Simulation summary

We ran r2SCAN+rVV10 on a substrate-free film of 7 cation planes cut parallel to (110) from a halite-type GaN crystal (Fm-3m) (bare surfaces) (remark: not checked against measurements; unsure, as the film's gap is nearly or fully closed in r2SCAN+rVV10; it may have no barrier to the lower form; only metastable) and found that its energy relative to the most stable structure found for this film is 386 meV per cation.